{"compound": "a parallel bilayer of MoSi2N4 in AbBcBbA BcCaCcB stacking", "system": "under a vertical pressure of 8 GPa, sites lettered from the bottom, anions in capitals", "method": "r²SCAN+rVV10", "remark": "not checked against measurements", "perpendicular distance between facing atomic planes of neighbouring layers [Å]": 2.600, "potential step (top vacuum minus bottom vacuum) [mV]": 331.3, "interlayer shear mode (SM) frequency for rigid layers [cm-1]": 31.8, "rigid-layer LBM frequency [cm-1]": 63.4, "electrostatic potential offset Δφ of the upper layer relative to the lower (averaged over atomic positions) [mV]": 322.8, "interlayer electron transfer (bottom to top) [×10¹² cm⁻²]": -7.93}